Simulation summary

When HfCl4 adsorbed on a full inhibitor layer of phenol (bound by phenol + OH* → C6H5O* + H2O; 4.1 per nm²) on amorphous SiO2 with 4.1 OH per nm² (1.45 nm² cell, gas at 10 Pa) is calculated with transition-state theory on r2SCAN+rVV10 (remark: not checked against measurements; one patch of a glass that a learned potential made; the slab has a lower form; with estimated vibrations), the log10(θ) at adsorption-desorption equilibrium for the intact molecule, 250 °C, reactions ignored is -8.2.

When the reaction AlMe2(OiPr) → AlC4H10O* + CH3* (AlMe2(OiPr) = isopropoxodimethylaluminium) at a full inhibitor layer of aniline (bound by aniline → C6H6N* + ½ H2; 2.7 per nm²), less one molecule per cell, on bare W(110) (1.48 nm² cell, gas at 10 Pa) is calculated with transition-state theory on optB88-vdW//r2SCAN+rVV10 (remark: not checked against measurements; the product can fall back, so it assumes a further step that takes 1 s; with estimated vibrations), the log10(r_net / s⁻¹) per site at 150 °C, competing reactions neglected is 2.1, the log10(r_net / s⁻¹) per site at 250 °C, competing reactions neglected is 1.7 and the log10(r_net / s⁻¹) per site at 350 °C, competing reactions neglected is 0.8.

We ran optB88-vdW//r2SCAN+rVV10 on the reaction GaCl3 → GaCl2* + Cl* at a full inhibitor layer of butanethiol (bound by BuSH → C4H9S* + ½ H2; 5.6 per nm²), less one molecule per cell, on TiN (100), bare (1.78 nm² periodic slab model) (remark: not checked against measurements; other bonds change too; the reference layer relaxed to a lower form) and found that its E(adsorbed products) − E(separated reactants) is -1.69 eV.

We ran transition-state theory on rev-vdW-DF2//r2SCAN+rVV10 on the reaction Ru(tmm)(CO)3 → Ru(tmm)(CO)2* + CO* (Ru(tmm)(CO)3 = tricarbonyl(trimethylenemethane)ruthenium) at a full inhibitor layer of phenol (bound by phenol → C6H5O* + ½ H2; 2.5 per nm²) on bare Ru(0001) (1.57 nm² cell, gas at 10 Pa) (remark: not checked against measurements; from a constrained structure, not a true saddle; the inhibitors move aside, over an unknown barrier; the product can fall back, so it assumes a further step that takes 1 s; the top may be a constrained point on the way into the layer; with estimated vibrations) and found that its log10(r_net / s⁻¹) per site at 150 °C, competing reactions neglected is -14.8, its log10(r_net / s⁻¹) per site at 250 °C, competing reactions neglected is -13.9 and its log10(r_net / s⁻¹) per site at 350 °C, competing reactions neglected is -13.9.

We ran HSE06-D3(BJ)//r2SCAN+rVV10 on the reaction Si-H* + Ru(acac)2(CO)2 → Si-Ru(acac)(CO)2* + Hacac (Ru(acac)2(CO)2 = bis(acetylacetonato)dicarbonylruthenium) on Si(100)-(2×1):H with one H per dimer atom (2.36 nm² periodic slab model) (remark: r2SCAN+rVV10 missed its lab check on barriers; the saddle may be that of another motion) and found that its barrier height measured from the adsorbed state is 1.55 eV and its ΔE‡ relative to the separated reactants is 0.85 eV.

We ran transition-state theory on HSE06-D3(BJ)//r2SCAN+rVV10 on the reaction O-H* + Y(MeCp)3 → O-Y(MeCp)2* + MeCpH (Y(MeCp)3 = tris(methylcyclopentadienyl)yttrium) at a full inhibitor layer of butanethiol (bound by BuSH + OH* → C4H9S* + H2O; 3.3 per nm²) on a-HfO2 with an OH site density of 6.7 sites/nm² (A = 1.19 nm², P = 10 Pa) (remark: not checked against measurements; a spectator ligand has slipped on or left its metal; a surface atom is drawn up, over an unknown barrier; an unconfirmed saddle; crowded by its periodic images; one patch of a glass that a learned potential made; with estimated vibrations) and found that its log10 of the rate constant from the adsorbed state in s⁻¹ at 250 °C is -9.0.

When the reaction MoOF3* + H2 → MoHOF2* + HF on amorphous MoO3 (OH coverage 4.1 nm⁻²) as native molybdenum oxide, functionalized via O-H* + MoOF4 → O-MoOF3* + HF (A = 1.46 nm², P = 10 Pa) is calculated with transition-state theory on optB88-vdW//r2SCAN+rVV10 (remark: not checked against measurements; from a constrained structure, not a true saddle; one patch of a glass that a learned potential made; the precursor's own reaction is doubtful; with estimated vibrations), the decadic logarithm of the reaction probability per incident molecule at 250 °C is -14.9.

We ran transition-state theory on ωB97M-V//r2SCAN+rVV10 on H2 adsorbed on amorphous Al2O3 with 7.2 OH per nm², carrying the product of O-H* + MoOF4 → O-MoOF3* + HF (1.11 nm² cell) (remark: not checked against measurements; one patch of a glass that a learned potential made; the slab has a lower form) and found that its log10 of the molecular desorption rate constant in s⁻¹ at 150 °C is 12.9, its log10 of the molecular desorption rate constant in s⁻¹ at 250 °C is 13.0, its log10 of the molecular desorption rate constant in s⁻¹ at 350 °C is 13.0 and its log10 of the molecular desorption rate constant in s⁻¹ at 450 °C is 13.0.

When (tert-butylimido)tris(dimethylamido)tantalum adsorbed on a full inhibitor layer of aniline (bound by aniline → C6H6N* + ½ H2; 2.6 per nm²), less one molecule per cell, on pristine Mo(110) (A = 1.54 nm², P = 10 Pa) is calculated with transition-state theory on optB88-vdW//r2SCAN+rVV10 (remark: not checked against measurements; its electronic state is in doubt; with estimated vibrations), the log10(θ) at adsorption-desorption equilibrium for the intact molecule, 250 °C, reactions ignored is -4.9.

When the reaction O-H* + MoCl5 → O-MoCl4* + HCl at a full inhibitor layer of acetic acid (bound by AcOH + OH* → C2H3O2* + H2O; 3.4 per nm²) on OH-terminated a-WO3 (4.1 OH/nm²) as a model for tungsten native oxide (A = 1.46 nm², P = 10 Pa) is calculated with transition-state theory on rev-vdW-DF2//r2SCAN+rVV10 (remark: not checked against measurements; a product has no bond to the surface, and might desorb; a surface atom is drawn up, over an unknown barrier; an unconfirmed saddle; may be too low, as electrons probably enter the slab's coarsely sampled conduction band; one patch of a glass that a learned potential made; with estimated vibrations), the log10(r_net / s⁻¹) per site at 250 °C, competing reactions neglected is -9.0, the log10(r_net / s⁻¹) per site at 400 °C, competing reactions neglected is -7.1 and the log10(r_net / s⁻¹) per site at 550 °C, competing reactions neglected is -5.8.

When the reaction C2H5O* + H2O → EtOH + OH* at a full inhibitor layer of ethanol (bound by EtOH + OH* → C2H5O* + H2O; 4.5 per nm²) on hydroxylated monoclinic ZrO2(-111), with 4.5 bridging OH per nm² (1.33 nm² cell) is calculated with optB88-vdW//r2SCAN+rVV10 (remark: r2SCAN+rVV10 missed its lab check on layers' densities and losses; a lower path may exist), the barrier height measured from the adsorbed state is 0.86 eV and the ΔE‡ relative to the separated reactants is -0.28 eV.

When tricarbonyl(trimethylenemethane)ruthenium adsorbed on TiC (100), bare (1.21 nm² periodic slab model) is calculated with r2SCAN+rVV10 (remark: a lower, reacted state exists), the change in surface dipole moment per simulation cell upon adsorption (positive when its positive end faces outward) is 0.06 e Å, the ΔΦ is -0.09 eV, the zero-point energy correction to the adsorption energy is 0.06 eV and the harmonic adsorption entropy at 250 °C and 1 bar is -235 J/(mol K).

When the reaction [C6H5N]H* + HfCp(OMe)3 → [C6H5N]Hf(C5H5)(OMe)2* + MeOH (HfCp(OMe)3 = (cyclopentadienyl)trimethoxohafnium) at a full inhibitor layer of aniline (bound by aniline → C6H6N* + ½ H2; 5.4 per nm²), less one molecule per cell, on pristine Cu(111) (A = 1.48 nm², P = 10 Pa) is calculated with transition-state theory on optB88-vdW//r2SCAN+rVV10 (remark: not checked against measurements; with estimated vibrations), the log10 of the rate constant from the adsorbed state in s⁻¹ at 250 °C is -15.8.

When Si3H8 adsorbed on clean Ge(100)-p(2×2) with buckled dimers (1.28 nm² periodic slab model) is calculated with transition-state theory on rev-vdW-DF2//r2SCAN+rVV10 (remark: this method missed its lab check on desorption), the log10 of the molecular desorption rate constant in s⁻¹ at 150 °C is 12.0.